{"compound": "dissociation of adsorbed Rh(C2H5)Cl2 into adsorbed Rh(C2H4)Cl2 and H on Rh(111)", "method": "rev-vdW-DF2", "C-H bond length in the transition state (breaking bond) [Å]": 1.52, "magnitude of the TS imaginary frequency with the slab atoms held fixed [1/cm]": 928, "Q_ads^TS (Bader, net) [e]": -0.51, "zero-point energy correction to the forward activation energy [eV]": -0.17}
{"compound": "CHCHCHCHCCHC + O → CCHCHCHCCHC + OH reaction with all species adsorbed on Ir(111)", "method": "rev-vdW-DF2", "C-H bond length in the transition state (breaking bond) [Å]": 1.31, "TS H···O distance (bond formation) [Å]": 1.31, "magnitude of the TS imaginary frequency with the slab atoms held fixed [1/cm]": 1404, "Q_ads^TS (Bader, net) [e]": -1.25, "zero-point energy correction to the forward activation energy [eV]": -0.15}
{"compound": "the reaction cyclo[CH2CH2CH2CH2CHCH]* → cyclo[CH2CH2CH2CHCHCH]* + H* on Ru(10-15)", "method": "rev-vdW-DF2", "C-H bond length in the transition state (breaking bond) [Å]": 1.44, "magnitude of the TS imaginary frequency with the slab atoms held fixed [1/cm]": 714, "Q_ads^TS (Bader, net) [e]": -0.22, "zero-point energy correction to the forward activation energy [eV]": -0.10}
{"compound": "the reaction CH2CHCH(CH2)O* → CH2CH(O)CHCH* + H* on Mo(110)", "method": "rev-vdW-DF2", "C-H bond length in the transition state (breaking bond) [Å]": 1.49, "magnitude of the TS imaginary frequency with the slab atoms held fixed [1/cm]": 952, "Q_ads^TS (Bader, net) [e]": -1.99, "zero-point energy correction to the forward activation energy [eV]": -0.15}
{"compound": "CH3NCH2O + O → CH3NCHO + OH reaction with all species adsorbed on Cu(111)", "method": "rev-vdW-DF2", "C-H bond length in the transition state (breaking bond) [Å]": 1.23, "TS H···O distance (bond formation) [Å]": 1.51, "magnitude of the TS imaginary frequency with the slab atoms held fixed [1/cm]": 946, "Q_ads^TS (Bader, net) [e]": -1.52, "zero-point energy correction to the forward activation energy [eV]": -0.14}